DFT results

Task: estimate the hybrid DFT (HSE06) result for YAuInAl₄ [P4/mmm] (remark: doubtful: it includes the strain energy of another functional's geometry).
Answer: ΔE_f -0.36 eV/atom

Q: What does hybrid DFT (HSE06) give for Sn₄O [Pm3̄m]?
A: The DOS within ~0.2 eV of E_F is 0.296 states/eV per atom, the isotropic shear modulus μ (Hill approximation) is 15.17 GPa, the aggregate Young's modulus Y (VRH) is 42.16 GPa, the elastic tensor component C11 is 99.50 GPa, the elastic tensor component C12 is 45.81 GPa and the elastic tensor component C44 is 10.15 GPa.

Task: estimate the HISS result for BaSiN₂ [I4̄2d] (remark: without LO-TO splitting).
Answer: highest Γ-point phonon frequency 1041 cm^-1

Task: estimate the DFT (r2SCAN) result for TaNbCo [Fmmm].
Answer: DOS within ~0.2 eV of E_F 0.835 states/eV per atom, Drude ħω_p (rms average over x, y and z) 3.567 eV and ⟨ρλ⟩ (orientational average) 12.83 10⁻¹⁶ Ω m²

Task: estimate the DFT-PBEsol result for MnRuAl [P4/nmm] (at the lattice parameters of MnFeAl) (remark: without LO-TO splitting).
Answer: highest Γ-point phonon frequency 438 cm^-1

Task: estimate the DFT-PBEsol result for SrZnNBr [R-3m].
Answer: volume per atom 18.3 Å³ per atom

Task: estimate the DFT-PBEsol result for Ni₃WB₄ [Cm].
Answer: B_0 288 GPa

Q: What does DFT-PBEsol give for BaPtSeO₆ [P312]?
A: The ΔE_f is -1.31 eV/atom.

Task: estimate the hybrid DFT (HSE06) result for Mn₂N (dimanganese nitride) [P6₃/mmc].
Answer: DOS within ~0.2 eV of E_F 0.468 states/eV per atom

Q: What does DFT (r2SCAN) give for TaNb₂N₅ [Cmc2₁]?
A: The calculated E_gap is 1.27 eV.

Q: What does r2SCAN+D3(BJ)-ATM+SOC give for Cu₂SbAsS₈ [C2]?
A: The ΔE_f is -0.07 eV/atom.

Q: What does SCAN+rVV10 give for PdO₂ (palladium(IV) oxide) [Pa3̄]?
A: The volume per atom is 10.9 Å³ per atom.

Task: estimate the HISS result for MgPb₂Zn₂Se₅ [I4̄m2].
Answer: conduction-band effective mass 1.34 mₑ

Task: estimate the PET-MAD-S 1.6 (machine-learned potential) result for Na3Ag2AuF6 [C2/m].
Answer: isotropic shear modulus μ (Hill approximation) 7.37 GPa, aggregate Young's modulus Y (VRH) 20.79 GPa, highest phonon frequency at q = 0 for the cell used in the calculation 521.2 cm^-1, Poisson's ratio (Voigt–Reuss–Hill average) 0.410, aggregate compressional wave velocity V_P 2.974 km s⁻¹ and transverse elastic wave velocity in the polycrystal 1.159 km s⁻¹

Task: estimate the MACE-MPA-0 (machine-learned potential) result for RbMgAs3O6 [R3].
Answer: volume per atom 20.4 Å³ per atom

Q: What does mBEEF give for NaCuS [P4/nmm]?
A: The harmonic average of the effective mass of holes over crystal directions is 0.663 mₑ.

Q: What does MS0 give for HfZr₂SiO₈ [I4̄2m]?
A: The volume per atom is 10.6 Å³ per atom.

Task: estimate the MS0 result for half-Heusler HfIrAs.
Answer: ΔE_f -0.96 eV/atom

Task: estimate the hybrid DFT (HSE06) result for BaPtGa₃ [I4mm].
Answer: volume per atom 22.0 Å³ per atom

Q: What does DFT-PBEsol give for In₂GaAsBi₂ [Cm]?
A: The DOS within ~0.2 eV of E_F is 0.401 states/eV per atom, the isotropic shear modulus μ (Hill approximation) is 18.34 GPa, the aggregate Young's modulus Y (VRH) is 49.35 GPa, the Poisson's ratio (Voigt–Reuss–Hill average) is 0.345, the aggregate compressional wave velocity V_P is 3.012 km s⁻¹ and the transverse elastic wave velocity in the polycrystal is 1.464 km s⁻¹.

Task: estimate the hybrid DFT (HSE06) result for D022 VAl3 [I4/mmm] (+6.75% shear strain between [100] and [001]).
Answer: DOS within ~0.2 eV of E_F 0.142 states/eV per atom, strain-induced change in total energy 23.36 meV/atom and shear stress component 7.748 GPa

Task: estimate the r2SCAN+D3(BJ) result for Cs₂Rb₂OAt₂ [I4/mmm].
Answer: lowest zone-centre optic mode frequency (negative when imaginary) 26.99 cm^-1, direction-averaged optical dielectric constant 3.083 and polarization-averaged long-wavelength refractive index 1.756

Q: What does r2SCAN+rVV10 give for GeIBr [C2/m]?
A: The volume per atom is 32.8 Å³ per atom.

Task: estimate the DFT-PBEsol result for LiZn₂GaO₄ [I4̄2m].
Answer: volume per atom 11.3 Å³ per atom

Q: What does hybrid DFT (HSE06) give for AgCuCdGeSe₂S₂ [C2]?
A: The conduction-band effective mass is 0.14 mₑ.

Task: estimate the r2SCAN+rVV10 result for TlGaSSe [C2/m] (-1.5% axial strain in the [100] direction).
Answer: strain-induced change in total energy 0.779 meV/atom and uniaxial stress (tension positive) -0.651 GPa

Task: estimate the PBEsol+D3(BJ)+SOC result for LiYSSe [R3m].
Answer: volume per atom 19.9 Å³ per atom

Task: estimate the RPA@r2SCAN result for Al₂SSe₂ [Cc].
Answer: ΔE_f -1.19 eV/atom

Q: What does DFT (r2SCAN) give for Al₂S₂Te [I4₁md] (at the lattice parameters of Ga₂S₂Te)?
A: The calculated E_gap is 3.12 eV.

Q: What does DFT-PBEsol give for TiSn₃O₈ [Immm]?
A: The highest phonon frequency at q = 0 for the cell used in the calculation is 743.9 cm^-1 and the mixing enthalpy with respect to P42/mnm TiO₂ and P42/mnm SnO₂ is 25.52 meV/atom.

Task: estimate the B3LYP result for CN [Pnnm] (+0.5% axial strain in the [010] direction).
Answer: calculated direct band gap 6.516 eV, strain-induced change in total energy 0.233 meV/atom and uniaxial stress (tension positive) 2.405 GPa

Q: What does optB86b-vdW give for SrIn₅ [P6/mmm]?
A: The ΔE_f is -0.26 eV/atom.